DFT results

Calculations on a (1 1 0)-oriented YPdGe surface (F4̄3m) (6.8-Å-thick slab) with PET-MAD-S 1.6 (machine-learned potential) yield an E_surf of 1.23 J/m².
With DFT-PBEsol, we obtain for the (001) surface of KNaTe (Pnma) (9.2 Å film) an E_surf of 0.30 J/m².